Calculated properties

When a Si dangling bond (backed by three C) near the interface of SiO2 on 4H-SiC(1-100) (0.2 Å into the 4H-SiC from interface 1, total charge 0, reaction: Si• + HF → Si-F + H) is calculated with r2SCAN+rVV10 + transition-state theory with a kT/h prefactor (remark: one path at one site in one model; the released atom ends up bonded, not free; a higher saddle may be missing; not checked against measurements), the common logarithm of the forward rate coefficient in s⁻¹, with zero-point correction, at 125 °C is 2.3 and the common logarithm of the forward rate coefficient in s⁻¹, with zero-point correction, at 400 °C is 6.9.